DFT results

Task: estimate the PBEsol result for a (110) slab of Ba2MgAu (space group P4/mmm, tetragonal) (5.7 Å thick film).
Answer: surface energy per unit area 0.41 J m-2

Q: What does r2SCAN give for a (10-10) film of ScRuIn (roughly 11 angstroms thick, using the ordered phase's crystallographic axes, outermost indium atoms replaced by silicon)?
A: The E_vac − E_F is 4.16 eV.

Q: What does SCAN give for ordered Sc0.5Al0.5N (space group P3m1, trigonal)?
A: The calculated band gap is 3.43 eV.

Task: estimate the TM result for the Va_Zn⁰ defect (site 2 of 5) in ordered Mg0.25Cd0.125Zn0.625O (space group P3m1, trigonal) (64-atom supercell) (remark: doubtful: the moment doesn't fit the electron count, so bands are partly filled on this k-mesh).
Answer: M_tot per cell 1.751 μ_B and largest single-site spin moment (m_max) 0.365 μ_B

Task: estimate the PBEsol result for the (110) surface of Sc4Ru3Si (space group P4/mmm) (11.4 Å film).
Answer: E_vac − E_F 4.19 eV

Task: estimate the r2SCAN result for Ru5Sn7 (space group I4mm) (remark: doubtful: the average over energy may be far from the value at the Fermi level itself, and can even change the other way).
Answer: N(E) within ~0.4 eV of E_F 0.662 states/eV per atom

Q: What does r2SCAN give for a neutral Sc vacancy (14-fold site) in Sc3Rh7P4 (space group C2/m) (28-atom cell)?
A: The N(E) within ~0.4 eV of E_F is 0.479 states/eV per atom.

Task: estimate the PBEsol result for a (010) slab of Fe2Pt2PdNi (space group Cm, monoclinic) (7.6 Å thick film).
Answer: surface energy per unit area 2.36 J m-2

Task: estimate the TM result for the Va_Ti⁰ defect (site 2 of 2) in YTi3Pd12 (space group P4/mmm, tetragonal) (32-atom supercell).
Answer: N(E) within ~0.4 eV of E_F 0.595 states/eV per atom

Task: estimate the HSE06 result for the Ta_Nb defect in barium iron niobate (Ba2FeNbO6) (space group Fm-3m, cubic) (1 out of 4) (remark: not the ground state).
Answer: calculated widest gap in the density of states around E_F 2.682 eV, calculated HOMO-LUMO gap 2.682 eV, M_tot per cell 20 μ_B and largest single-site spin moment (m_max) 4.235 μ_B

Task: estimate the HSE06 result for the Va_Mn⁰ defect (site 1 of 4) in NbMn8Ru3 (space group P3m1, trigonal) (36-atom supercell).
Answer: N(E) within ~0.4 eV of E_F 0.692 states/eV per atom

Q: What does LDA give for a (110) slab of Co2Pt2NiAl (space group P4mm, tetragonal) (5.7 Å thick film)?
A: The E_vac − E_F is 5.10 eV.

Task: estimate the r2SCAN result for Mo substituting for Cu (site 1 of 2) in kesterite Cu2ZnSnSe4 (space group I-4) (1 in 8).
Answer: substitutional energy 2.45 eV

Q: What does HLE17 give for a neutral Y vacancy (site 1 of 2) in YScN2 (space group P-3m1) (48-atom cell) (remark: doubtful: the moment doesn't fit the electron count, so bands are partly filled on this k-mesh)?
A: The M_tot per cell is 2.769 μ_B and the largest single-site spin moment (m_max) is 0.330 μ_B.

Task: estimate the optPBE-vdW result for the (10-11) surface of U2PN2 (space group P-3m1) (5.8 Å film).
Answer: degree of spin polarisation around E_F 74.49 % and largest single-site spin moment (m_max) 1.716 μ_B

Q: What does r²SCAN+rVV10 give for AgCu9 (space group Pmmm, orthorhombic)?
A: The calculated band gap is 0.00 eV.

Task: estimate the HSE12s result for the (001) surface of Ba2AuO4 (space group I4/mmm) (6.4 Å film).
Answer: E_vac − E_F 3.18 eV

Q: What does r2SCAN give for a (11-20) slab of Li2NbF6 (space group P-31m, trigonal) (9.9 Å thick film)?
A: The surface energy per unit area is 1.05 J m-2.

Task: estimate the r2SCAN result for the (110) surface of Hf4MoPd (space group P4/mmm) (9.4 Å film).
Answer: surface energy per unit area 1.87 J m-2

Task: estimate the r2SCAN result for Si substituting for As (next to 6 Nb) in TaNbCAs (space group P-6m2) (1 in 8).
Answer: lattice parameter along the a axis 3.332 Å, lattice parameter c 11.85 Å, average distance from the impurity site to the 6 nearest atoms 2.647 Å and volume change per atom -0.381 %

Q: What does r2SCAN give for a (010) slab of ordered Cs0.2K0.8H (space group C2/m, monoclinic) (8.1 Å thick film)?
A: The E_vac − E_VBM is 3.46 eV.

Q: What does PBEsol give for Mn9Si2Ge (space group P-3m1, trigonal)?
A: The VRH Poisson's ratio is 0.350, the speed of sound (longitudinal, polycrystalline) is 6.602 km/s, the S-wave velocity of the polycrystalline material is 3.168 km/s and the Debye characteristic temperature from elastic data is 473.5 K.

Task: estimate the PBEsol result for a (10-10) slab of ZrCoGa (space group P-62m, hexagonal) (19.8 Å thick film).
Answer: N(E) within ~0.2 eV of E_F 0.770 states/eV per atom

Q: What does HSE06 give for Rh2MnSe6 (space group P-1)?
A: The largest single-site spin moment (m_max) is 3.504 μ_B.